Simulation summary

We ran r2SCAN on the (211) surface of Pt3Ge (I4/mcm) and found that its surface energy is 1.48 J m-2.